Crystal  Symmetry  Functional  Remark  Result
MgAt2  P42/nmc  HLE17  doubtful  harmonic average of the effective mass of holes over crystal directions 1.696 m_0
RaB2H6  R3m, no. 160  PBEsol  -  harmonic average of the effective mass of holes over crystal directions 1.171 m_0; G_VRH 7.74 GPa; Young's modulus (Voigt–Reuss–Hill average) 20.85 GPa; elastic stiffness c11 48.91 GPa; elastic stiffness c12 32.78 GPa
Sr2CaO3  P-3m1  PBEsol+D3  -  harmonic average of the effective mass of holes over crystal directions 0.837 m_0
ordered Mg0.8Zn0.2S  I4/m, no. 87  HSE06  doubtful  harmonic average of the effective mass of holes over crystal directions 0.683 m_0